At the r²SCAN level, the recoil ejection of W from the surface of bare WC(0001), ending in W (outward normal impulse on an outermost tungsten atom bound to the surface via 3 carbon neighbors, 0.88 nm² simulation cell at 0 K) shows a mean length of its W-C bonds to the surface before the kick of 2.15 Å, a QTAIM charge of the kicked W atom prior to the kick of 0.61 e and an average Bader charge on the bonded C neighbours prior to recoil of -1.23 e.